{"compound": "the reaction Mo(N(CH3)2)4* → Mo(CH3NCH2)(N(CH3)2)3* + H* on Mo(110) precovered with 11.4 Si per nm²", "system": "1.75 nm² cell", "method": "harmonic transition-state theory on RPBE//rev-vdW-DF2", "remark": "includes a transfer of charge that depends on the cell, and is probably overstated; may be too fast, as any rise to the separated fragments isn't counted", "log10(k_f/s⁻¹) at 200 °C": -0.7, "log10(k_f/s⁻¹) at 300 °C": 1.5, "log10(k_f/s⁻¹) at 400 °C": 3.0}
{"compound": "gallium nitride GaN", "system": "interstitial Co, charge +2, spin 3/2, about C3v symmetry, nucleus: Ga with 4 N at 1.90 to 2.02 Å and 1 Co at 2.58 Å, 2.58 Å from the atom with the most spin, mean of 3 alike", "method": "DD-PBE0 on HSE06 geometries", "remark": "the sign means little, as η is near 1", "⁶⁹Ga nuclear quadrupole coupling eQV_zz/h [MHz]": -27.2}
{"compound": "titanium-doped tetragonal-phase HfO2 (P42/nmc), doping level 6.25% of cation sites", "system": "clamped to the polar phase's (111) plane at +2% biaxial strain, in its own lowest orientation, one quasi-random Hf30Ti2O64 cell", "method": "HSE06 on r2SCAN+rVV10 geometries", "remark": "not checked against measurements; the tetragonal cell is distorted, and is tetragonal only on average", "shift of the highest occupied level from its position in the polar Pca2_1 film, using anion alignment [eV]": -0.06, "conduction-band-minimum shift from the polar Pca21 film's value, anion-aligned [eV]": 0.26}
{"compound": "Ge(100)-(2×1), with one SH and one H on each dimer, and every SH on the same side of the row", "system": "recoil ejection of SH from the surface, kick along the outward normal to the group SH as a whole, which has 1 S-Ge bond to the surface and whose S lies 0.23 Å below the highest atom, 1.28 nm² cell at 0 K", "method": "r2SCAN molecular dynamics", "remark": "not checked against measurements", "outward translational energy of desorbed SH (estimated, 3.325 eV recoil) [eV]": 0.10, "outward translational energy of desorbed SH (estimated, 4.461 eV recoil) [eV]": 1.33}
{"compound": "HCOO adlayer on the W(110) surface", "system": "1.14 nm² cell", "method": "r2SCAN+rVV10//rev-vdW-DF2", "adlayer formation energy per adsorbate at 0.9 nm⁻², from H2O(g), CH4(g) and H2(g) [eV]": -0.21, "adlayer formation energy per adsorbate at 7.0 nm⁻², from H2O(g), CH4(g) and H2(g) [eV]": -0.21, "adlayer formation energy per adsorbate at 7.9 nm⁻², from H2O(g), CH4(g) and H2(g) [eV]": 0.10, "adlayer formation energy per adsorbate at 8.8 nm⁻², from H2O(g), CH4(g) and H2(g) [eV]": 0.38}
{"compound": "a single Cu adatom on two layers of pseudomorphic Pt on Ru(0001)", "method": "r2SCAN+rVV10", "remark": "the added element's arrangement is assumed", "nearest-neighbor Pt distance at the saddle point of the minimum-barrier hop [Å]": 2.41, "height above the topmost atom of the clean surface at the saddle point of the lowest-barrier hop [Å]": 1.92, "Bader charge at the transition state of the lowest-barrier hop [e]": 0.42, "adatom local spin magnetic moment, magnitude, by Hirshfeld analysis at the saddle of the minimum-barrier hop [Bohr magnetons]": 0.00}
{"compound": "bond scission of adsorbed CH3NH that gives CH3* and NH* on the Al-terminated (110) surface of Al3Ta", "method": "optB88-vdW//rev-vdW-DF2", "remark": "not checked against measurements", "reaction energy at infinite separation of the adsorbed species [eV]": -0.37}
{"compound": "a-In–Ga–Zn–O with cation ratio In:Ga:Zn = 1:3:6", "system": "Ga atom (bonded to 4 O; 3.62 Å from the defect) at an O vacancy holding one H (charge +1; as H on metal; the missing O was bonded to 2 Ga and 2 Zn; nearest metals Ga at 1.8 Å, Ga at 2.3 Å, Zn at 2.3 Å, Zn at 2.5 Å and Zn at 3.2 Å)", "method": "DFT-r2SCAN", "remark": "such values missed their lab check; a learned potential made the glass", "⁷¹Ga quadrupolar coupling constant C_Q [MHz]": -15.5, "asymmetry parameter of the nuclear quadrupole interaction": 0.76}
{"compound": "CH3N(CH3)CH2C(CH3)O adsorbed on Cu(111)", "method": "rev-vdW-DF2", "remark": "this method missed its lab check on binding energies", "Gibbs adsorption energy within the harmonic approximation at 200 °C and 10 Pa [eV]": 0.53, "Gibbs adsorption energy within the harmonic approximation at 300 °C and 10 Pa [eV]": 0.80, "Gibbs adsorption energy within the harmonic approximation at 400 °C and 10 Pa [eV]": 1.08}
{"compound": "gaseous GeHCl2", "system": "name: dichlorogermyl radical", "method": "binary-encounter-Bethe (BEB) theory on Hartree-Fock orbitals with an ωB97M-V threshold", "maximum total EI cross section [Å²]": 9.77}
{"compound": "hydroxylated wurtzite ZnO(0001) (5.6 bridging OH/nm²) following adsorption of 0.9 HF/nm²", "system": "reaction HF(g) → HF(surface, split or whole), 1.08 nm² cell", "method": "HSE06//r2SCAN+rVV10", "remark": "not checked against measurements; a rebuilt layer, which a real surface needn't reach; the polar slab has an unscreened field", "integral reaction energy at this coverage, averaged from zero coverage [eV]": -1.66}
{"compound": "a-In–Ga–Zn–O with cation ratio In:Ga:Zn = 2:2:1", "system": "O atom (bonded to 1 In, 1 Ga and 1 Zn at 1.89 to 2.20 Å), defect-free, quenched sample 2", "method": "DFT-r2SCAN", "remark": "such values missed their lab check; a learned potential made the glass", "NQCC C_Q for ¹⁷O [MHz]": 3.80, "asymmetry parameter of the nuclear quadrupole interaction": 0.50}
{"compound": "Zr-Pb-Sn compound Zr5Pb3Sn", "space_group": "#193", "system": "r2SCAN structure", "method": "r2SCAN+SOC + Boltzmann transport with a constant mean free path", "remark": "not checked against measurements", "transverse Lorentz-force magnetoresistance Δρ/ρ (mean over three axes, B × MFP = 100 T nm) [%]": 4.0, "transverse Lorentz-force magnetoresistance Δρ/ρ (mean over three axes, B × MFP = 1000 T nm) [%]": 84, "orbital Δρ_∥/ρ_0 averaged over three axes at Bℓ = 100 T·nm [%]": 1.5, "orbital Δρ_∥/ρ_0 averaged over three axes at Bℓ = 1000 T·nm [%]": 23}
{"compound": "pristine (111) facet of Ag", "system": "ordered monolayer of the phosphonic acid C12H27O3P (R-PO(OH)2 → RPO3H* + ½ H2, R = dodecyl)", "method": "r2SCAN+rVV10 on rev-vdW-DF2 geometries", "remark": "this kind of calculation missed its lab check", "coverage Γ of lowest E per molecule (tested at 3.47, 3.97 and 4.63) [molecules/nm²]": 3.97}
{"compound": "H interstitial (H_i) near the interface, nitrided SiO2 on 4H-SiC polar faces", "system": "1.0 Å into the 4H-SiC from interface 1, the Si face, (0001), of 4H-SiC against nitrided SiO2, bonded to 1 C + 1 Si at charge +1, bonded to 2 Si at charge -1", "method": "DFT-HSE06", "remark": "one site in one model; this method missed its lab check", "isotropic 29Si hyperfine splitting constant of the atom bearing the most spin density, in the 0 charge state [MHz]": -810.7}
{"compound": "the product complex of the gas-phase ligand exchange Ir(acac)(cod) + Si2H6 → IrH(cod) + CH3C(O)CHC(CH3)OSiH2SiH3", "system": "singlet; acac: acetylacetonate, cod: 1,5-cyclooctadiene", "method": "PW6B95-D3(BJ)//ωB97X-D3(BJ)", "remark": "not checked against measurements", "ΔH_298 with respect to the isolated reactants [kJ mol⁻¹]": -86.0}
{"compound": "gas-phase dissociative ionization e⁻ + AlH2(SMe) → AlH2⁺ + SMe + 2 e⁻", "method": "r2SCAN-D4//ωB97X-D3(BJ)", "remark": "not checked against measurements", "0 K thermochemical threshold energy [eV]": 11.02}
{"compound": "OH-terminated amorphous SiO2 (4.1 OH nm⁻²)", "system": "reaction O-H* + AlMe3 → O-AlMe2* + CH4 (AlMe3 = trimethylaluminium), 1.45 nm² cell, gas at 10 Pa", "method": "transition-state theory on r2SCAN+rVV10", "remark": "this method missed its lab check on sticking probabilities; one patch of a glass that a learned potential made; the slab has a lower form", "base-10 logarithm of the per-site net rate in s⁻¹ at 150 °C, assuming no competing reactions": 4.5, "base-10 logarithm of the per-site net rate in s⁻¹ at 250 °C, assuming no competing reactions": 4.4, "base-10 logarithm of the per-site net rate in s⁻¹ at 350 °C, assuming no competing reactions": 4.4, "base-10 logarithm of the per-site net rate in s⁻¹ at 450 °C, assuming no competing reactions": 4.3}
{"compound": "threefold-coordinated Si site (two Si neighbors, one O neighbor) with Cl added to its dangling bond near the Al2O3/Si(001) boundary", "system": "0.6 Å into the Si from interface 2, the lower (001) face of Si against Al2O3", "method": "DFT-r2SCAN", "remark": "one site in one model; the site was built around H, so may be tight; a lower structure may be missing; not checked against measurements", "energy change on passivation, with atoms exchanged with Cl2 molecules and the Fermi level at the centre of the silicon band gap (negative if energy is released) [eV]": -2.85, "ΔE_rxn for passivation (HCl in, 1/2 H2 out, E_F at Si midgap, neg. = exothermic) [eV]": -1.89}
{"compound": "gas-phase reaction AlMe2(nBu) → AlHMe2 + C4H8", "system": "C4H8: 1-butene", "method": "transition-state theory on ωB97M-V//PBE0-D3(BJ)", "remark": "not checked against measurements", "log10 k_uni (s⁻¹) in the high-pressure limit at 200 °C": -0.6, "log10 k_uni (s⁻¹) in the high-pressure limit at 300 °C": 1.9, "log10 k_uni (s⁻¹) in the high-pressure limit at 400 °C": 3.6}
{"compound": "hafnium oxide HfO2", "space_group": "#29", "system": "C hopping between interstitial positions, path: the lowest for long-range travel along one line, charge -2", "method": "DFT-r2SCAN", "remark": "not checked against measurements", "migration energy ΔE_m [eV]": 1.10}
{"compound": "anatase TiO2", "space_group": "I41/amd", "system": "Cu on Ti's site, charge +1, spin 2, about Cs symmetry, nucleus: Ti with 6 O at 1.84 to 2.28 Å, 3.32 Å from the atom with the most spin", "method": "DD-PBE0 on HSE06 geometries", "remark": "a lower, rearranged state exists", "local spin population from Voronoi analysis [electrons]": -0.037}
{"compound": "aqueous reaction H3PO4 + Ga(OH)2(OGaF(OH)(H2O))(H2O) → P(O)(OH)2(OGaF(OH)(H2O)) + Ga(OH)3(H2O)", "system": "undissociated molecules at 1 mol/L in pure water, no explicit solvent", "method": "r2SCAN-D4/SMD//B3LYP-D4", "remark": "checked against only a few measurements", "ΔG at 25 °C [kJ mol⁻¹]": 5.2}
{"compound": "wurtzite GaN with Yb replacing Ga at the 180° domain wall on (10-10)", "system": "the zigzag inversion boundary IDB*, charge 0, one defect per 99 Å² of wall", "method": "r2SCAN+rVV10", "shortest bond length of Yb at its most favourable position at the domain wall [Å]": 2.13, "net atomic charge of Yb from Bader analysis, most stable site at the DW [e]": 1.94, "shortest bond length of Yb in the energetically favoured domain [Å]": 2.14, "AIM charge of Yb (Bader partitioning) in the domain of lowest energy [e]": 1.93}